1. film of Cr(110) on scheelite-structured PbWO4(101): r²SCAN+rVV10 interfacial distance 1.27 angstrom
2. film of Co(0001) on Si-terminated X1 oxyorthosilicate-structured La2SiO5(010): r²SCAN+rVV10 interfacial distance 1.94 angstrom
3. film of RuAl(110) on Al2O3(100) (β-gallia type): r²SCAN+rVV10 interfacial distance 2.57 angstrom
4. film of Sb(0001) on HfO2(−111) (baddeleyite type): r²SCAN+rVV10 interfacial distance 2.04 angstrom
5. Au(111) on CdF2(111) (fluorite structure): r²SCAN+rVV10 interfacial distance 2.44 angstrom
6. Cu(001) on NaTaO3(001) (orthorhombic perovskite structure): r²SCAN+rVV10 interfacial distance 1.68 angstrom
7. film of Cd(0001) on orthorhombic perovskite-structured SrSnO3(001): r²SCAN+rVV10 interfacial distance 2.33 angstrom
8. Zr(0001) on SrF2(110) (fluorite structure): r²SCAN+rVV10 interfacial distance 2.52 angstrom